RbPb₂PBr₂ (No. 187), +2% biaxial strain parallel to (0001), zero out-of-plane strain by PET-MAD-S 1.6 (machine-learned potential) → energy difference ΔE with respect to the unstrained lattice 5.001 meV/atom, mean in-plane normal stress in the tension-positive convention 1.191 GPa
Al4SbAs3 (P-43m), +1.5% biaxial strain in the (001) plane by GFN1-xTB (tight binding) → energy difference ΔE with respect to the unstrained lattice 2.120 meV/atom, mean in-plane normal stress in the tension-positive convention 0.967 GPa